[ωB97M-V/SMD//B3LYP-D4] transition state 4 for HF2⁻-mediated Si-N bond scission in SiF3-N(SiH3)2, a cluster model of SiN_x, in aqueous solution, 6 further explicit waters, etchant at 1 mol/L, associative path; at this point: Si-N breaks: Wiberg bond order between the central Si and the leaving N = 0.03, central Si atomic charge (IAO) = 2.08 e, intrinsic atomic orbital (IAO) charge of the departing nitrogen = -1.18 e
[ωB97M-V/SMD//B3LYP-D4] second intermediate formed during Si–N scission of SiF3-NHSiH3 (Si3N4 cluster model) by aqueous H3PO4, 1 further explicit water, etchant at 1 mol/L, associative path; at this point: adduct: Wiberg bond order between the central Si and the leaving N = 0.46, central Si atomic charge (IAO) = 2.03 e, intrinsic atomic orbital (IAO) charge of the departing nitrogen = -0.95 e, Si-O WBO (newly formed bond) = 0.62
[ωB97M-V/SMD//B3LYP-D4] fourth transition state in the aqueous cleavage of the Si-N bond of Si(OH)2F-NHSiH3 (a cluster model of silicon nitride) by HF with H3PO4, 3 further explicit waters, etchant at 1 mol/L, its parts already together, associative path; at this point: Si-N breaks: Wiberg bond order between the central Si and the leaving N = 0.10, central Si atomic charge (IAO) = 2.03 e, intrinsic atomic orbital (IAO) charge of the departing nitrogen = -1.02 e
[ωB97M-V/SMD//B3LYP-D4] intermediate in the aqueous cleavage of the Si-N bond of Si(NH2)3-NH2 (a cluster model of silicon nitride) by F⁻, no further explicit waters, etchant at 1 mol/L, associative path; at this point: adduct: Wiberg bond order between the central Si and the leaving N = 0.73, central Si atomic charge (IAO) = 1.73 e, intrinsic atomic orbital (IAO) charge of the departing nitrogen = -1.06 e, Si-F WBO (newly formed bond) = 0.39
[ωB97M-V/SMD//B3LYP-D4] the third transition state in the aqueous cleavage of the Si-N bond of Si(NH2)(OH)2-NH2 (a cluster model of silicon nitride) by H2PO4⁻, 3 further explicit waters, etchant at 1 mol/L, associative path; at this point: Si-N breaks: Wiberg bond order between the central Si and the leaving N = 0.13, central Si atomic charge (IAO) = 1.87 e, intrinsic atomic orbital (IAO) charge of the departing nitrogen = -0.84 e
[ωB97M-V/SMD//B3LYP-D4] third intermediate in the aqueous cleavage of the Si-N bond of Si(NH2)2-NH in the ring Si(NH2)2NH(SiH2NH)3 (a cluster model of silicon nitride) by water, 3 further explicit waters, in pure water, associative path; at this point: adduct: Wiberg bond order between the central Si and the leaving N = 0.37, central Si atomic charge (IAO) = 1.71 e, intrinsic atomic orbital (IAO) charge of the departing nitrogen = -0.94 e, Si-O WBO (newly formed bond) = 0.87